Computed values

- SrMg<sub>2</sub>Pt<sub>3</sub> (P6/mmm): r²SCAN DOS at E<sub>F</sub> with SOC 0.40 per eV per atom
- W2Co5Ir (Amm2): r²SCAN net spin moment 0.00 μB per atom
- Ba<sub>2</sub>In<sub>2</sub>Bi<sub>2</sub>As (C2/m): r2SCAN+rVV10 Bader volume averaged over Ba sites 29.6 Å^3, Bader volume averaged over In sites 27.7 Å^3, Bader volume averaged over Bi sites 42.3 Å^3, Bader volume averaged over As sites 34.3 Å^3
- Ni2Sb3Te (Pm): r²SCAN nearest-neighbour Ni–Sb distance 2.54 Å, nearest-neighbour Ni–Te distance 2.55 Å
- Na<sub>2</sub>NpSnO<sub>6</sub> (P2<sub>1</sub>/c): r²SCAN electron effective mass m<sub>n</sub>* (density of states) 2.3 mₑ, effective DOS N<sub>c</sub> (T = 300 K) 8.7e+19 per cm³, energy separation to the next conduction band of the same spin 0.08 eV, hole DOS effective mass 38 mₑ, effective density of states in the valence band at 300 K 6e+21 per cm³, energy separation to the next valence band of the same spin 0.37 eV
- C13H15Fe2O6PS2 (P-1): r2SCAN+rVV10 3d orbital population per Fe atom (occupied states) 6.9, barycentre of the filled part of the Fe 3d band referenced to the valence band edge E<sub>v</sub> -1.69 eV, 1s orbital population per H atom (occupied states) 0.6, barycentre of the filled part of the H 1s band referenced to the valence band edge E<sub>v</sub> -5.23 eV, 2p orbital population per C atom (occupied states) 2.7, barycentre of the filled part of the C 2p band referenced to the valence band edge E<sub>v</sub> -5.33 eV
- TlSmW<sub>2</sub>O<sub>8</sub> (C2/c): r²SCAN electron band mass 1.90 mₑ
- LaZn2Sn2 (I4/mmm): r²SCAN nearest-neighbour Zn–Sn distance 2.71 Å, nearest-neighbour La–Sn distance 3.48 Å